Crystal & Space group & System & Theory & Remark & Result & lab value \\
\hline
Ge1 O2 Sc2 & I4/mmm & - & r2SCAN & - & heat of formation -2.6 eV/atom & - \\
Al2 S1 Si1 & I$\bar{4}$2d & - & HSE06 & - & V/N 22 Å³/atom & - \\
Sc3Ge2 & P4/mbm & (211) surface & r2SCAN & on (211), next to Sc & r²SCAN co-adsorption energy of adjacent NH$_{3}$ fragments -3.14 eV & - \\
Ba2S3 & I41md & - & r2SCAN & - & bulk modulus B$_{0}$ 37 GPa & - \\
Zr4Co7Ge6 & Im-3m & - & r2SCAN & - & maximum magnetic moment on an individual atom 1.16 Bohr magnetons; J$_{s}$ 0.05 T; abs((N_↑ − N_↓)/(N_↑ + N_↓)) at E$_{F}$ 94 %; energy by which FM order is favored over the best competing order -18 meV per magnetic atom & - \\
Mg24 Ni7 O32 Pb1 & Pm$\bar{3}$m & (100) slab & r²SCAN+U & - & γ$_{surf}$ 0.7 J m-2 & - \\
Ge1 Hf1 O4 & I4$_{1}$/amd & - & HSE06, of the electrons alone, at long wavelengths & - & optical anisotropy Δn 0.104; optical refractive index 1.944 & - \\
Cs1 O8 V3 & P2$_{1}$/m & - & r2SCAN & - & D$_{calc}$ 3.88 g/cm^3; energy relative to competing phases -19 meV per atom; atomization energy per atom 5.64 eV/atom & - \\
B1 Cu3 S4 & I$\bar{4}$2m & - & r2SCAN & - & G-modulus 39 GPa; Young's modulus (Y) 104 GPa & - \\
Ti3NbAl2C2 & P3m1 & - & PBEsol & - & computed band-gap energy 0.0 eV & - \\
Bi2NiO6 & P42/mnm & - & r²SCAN+U, without spin-orbit coupling, over all directions & - & conduction-band effective mass 0.45 mₑ & - \\
PtGe7Te16 & I-4 & - & r²SCAN+rVV10 & - & heat of formation 0.0 eV/atom & - \\
Cu16Zn8Sn7ReS32 & I-4 & - & r2SCAN & - & bulk modulus B$_{0}$ 79 GPa & - \\
Ba3In2O5ClF & I4mm & (103) surface & r2SCAN & may be polar & γ$_{surf}$ 0.8 J m-2 & - \\
CsLaZnTe3 & Cmcm & (100) surface, atoms: as cut & HSE06, as a correction to r²SCAN+rVV10 & - & IP_HSE06 4.74 eV; electron affinity χ calculated with HSE06 2.62 eV & - \\
SmMgPt & P-62m & (11-20) surface & r2SCAN & - & adsorption energy of intact N$_{2}$ (r²SCAN) -1.42 eV & - \\
wallisite As$_{2}$CuPbS$_{5}$Tl & - & - & r2SCAN & - & D$_{calc}$ 5.40 g/cm^3; energy relative to competing phases 14 meV per atom; atomization energy per atom 3.28 eV/atom & density = 5.71 g/cm³ (wallisite, calculated from X-ray cell) \\
O3 Sn1 Sr1 & P6$_{3}$/mmc & spin-restricted & r2SCAN & - & computed band-gap energy 1.9 eV & O3 Sn1 Sr1 (Pnma): optical gap = 3.88 eV (298 K, direct allowed transition, undoped, UV-visible absorption) \\
ZrMoP & P-62m & - & r2SCAN & - & V/N 16 Å³/atom & - \\
Ga7 Mn9 & P4mm & - & r2SCAN & - & G-modulus 61 GPa; Young's modulus (Y) 150 GPa & - \\
ordered Hf$_{0.2}$Zr$_{0.8}$N & I4/m & ion: H, by: interstitial, directions: 1 & a learned potential (on structures that it relaxed and DFT didn't) & - & E$_{m}$ (H_i, lowest-barrier path, MLIP) 1.40 eV & - \\
Be1 K6 O4 & P6$_{3}$mc & - & r²SCAN+rVV10 & - & heat of formation -1.5 eV/atom & - \\
In1 Rb1 Te2 & I4/mcm & temperature: 300, doping: 20 & r²SCAN with spin-orbit coupling & - & transport effective mass of electrons for n = 10²⁰ cm⁻³ at 300 K 0.41 mₑ; maximum n-type power factor at 300 K (τ = 10 fs) 2.5 μW/(cm K²); best-axis power factor S²σ at optimal electron doping at 300 K for a relaxation time of 10 fs 3.2 μW/(cm K²); p-type conductivity mass at 300 K and a doping level of 10²⁰ cm⁻³ 1.13 mₑ; p-type PF_max (300 K, τ = 10 fs) 6.6 μW/(cm K²); maximum p-type power factor along the best axis at 300 K (τ = 10 fs) 8.9 μW/(cm K²) & - \\
Hg4 Mn1 Se1 Te4 & I$\bar{4}$ & - & PBEsol & - & surface energy weighted by Wulff facet area fractions 0.22 J m-2; percentage area of the main crystallographic form in the equilibrium habit 50 %; Wulff shape flatness 1; crystal elongation from the Wulff construction 1.263; equilibrium crystal shape (ECS) sphericity Ψ 0.90; E$_{f}$ of a 5 nm nanoparticle -0.047 eV/atom & - \\
Ni1 O6 Sr2 W1 & P2$_{1}$/c & - & r²SCAN+U & - & net magnetic moment μ 0.0 μB/atom & - \\
In7 Nb1 Se20 & P1 & (100) slab & r²SCAN+rVV10 & - & γ$_{surf}$ 0.2 J m-2 & - \\
Hg3BeSe4 & I-42m & neutral Se vacancy & r²SCAN+rVV10 & - & change in total cell magnetization due to one vacancy 0.00 Bohr magnetons & - \\
Ta3 Te2 & I4/mmm & - & r²SCAN+rVV10 & - & sliding barrier ΔE$_{slide}$ 3.51 meV/Å^2; interlayer slip barrier (harder-to-shear interface if there are two) 3.51 meV/Å^2 & - \\
Tl4Au6Se5 & P31m & - & r2SCAN & - & heat of formation -0.3 eV/atom & - \\
BaRh5P2 & Immm & (103) surface & r2SCAN & - & E$_{vac}$ − E$_{F}$ 3.8 eV & - \\
N1 Ta1 Ti1 & Pmn2$_{1}$ & - & PBEsol & - & bulk modulus B$_{0}$ 251 GPa & - \\
W2Al & P-3m1 & (11-20) surface & r2SCAN & on (11−20), next to W, at a higher saddle than the lowest, with the bond at 1.85 Å & r2SCAN transition-state energy for N$_{2}$ dissociation -0.646 eV & - \\